rev-vdW-DF2//r2SCAN+rVV10 predicts that the reaction Ru(PhEt)(Et-chd) → Ru(PhEt)* + Et-chd* (Ru(PhEt)(Et-chd) = (1-ethyl-1,4-cyclohexadiene)(ethylbenzene)ruthenium) at a full inhibitor layer of (dimethylamino)trimethylsilane (bound by SiMe3(NMe2) → SiC5H14N* + ½ H2; 1.9 per nm²), less one molecule per cell, on clean Ru(0001) (cell footprint 1.57 nm²) (remark: not checked against measurements; the inhibitors move aside, over an unknown barrier) has a ΔE_rxn (separated reactants → adsorbed products) of -1.37 eV.